DFT results

r²SCAN predicts that an O atom (bonded to 2 In and 2 Zn at 2.00 to 2.25 Å) in a-InGaZnO<sub>4</sub> (cooling rate 3 K/ps) (quenched, defect-free, sample ID 4) (remark: such values missed their lab check; a learned potential made the glass) has a ¹⁷O quadrupolar coupling constant C_Q of 1.85 MHz and an asymmetry parameter of the nuclear quadrupole interaction of 0.70. B2GP-PLYP-D3(BJ)//ωB97X-D3(BJ) gives the MoBr<sub>2</sub>⁺ + Cl + 2e⁻ channel in electron ionization of gaseous MoClBr<sub>2</sub> (remark: not checked against measurements) a 0 K thermochemical threshold energy of 12.30 eV.